DFT results

t-ZrO2:Ga (P42/nmc) with 6.25% Ga on the cation sublattice and 1.56% charge-compensating V_O on the O sublattice, lattice-matched to the polar phase's (001) plane under -3% biaxial strain, own minimum-energy orientation, cation disorder from a single Zr30Ga2O63 SQS; r²SCAN+rVV10; average Bader charge of Ga 2.00 e; average Bader charge of Zr 2.69 e; average Bader charge of O -1.34 e
gaseous HfEtCl, name: chloro(ethyl)hafnium; CCSD(T)//ωB97X-D3(BJ) (remark: not checked against measurements; the spin-orbit correction may lower a closed shell slightly too much); ionisation energy (vertical) 7.30 eV; first adiabatic ionization energy (cation relaxes to a rearranged structure) 6.76 eV; E(neutral) − E(anion) with both at the neutral equilibrium geometry 0.62 eV; EA_adiab 0.75 eV
single gas-phase pair of neutral Cr and Xe atoms, different orbitals for different spins, lowest state found; scalar-relativistic MP2 (remark: less sure, as one determinant describes the pair poorly; unlike r2SCAN's); net unpaired electron count at an internuclear distance of 1.8 Å 6
clean Si(111)-2×2 with adatoms, band of the bend of SiH bonded to four Si (2 modes per cell) at the reacting site after the step SnH4(g) → SnH3* + H* (at an adatom and the nearest rest atom (bare Si and bare Si)), cell covering 1.5 square nanometres; DFT (PBEsol) (remark: not checked against measurements; the product may have lower forms); absolute IR intensity A per cell (E-field perpendicular to the surface) 0.0 km/mol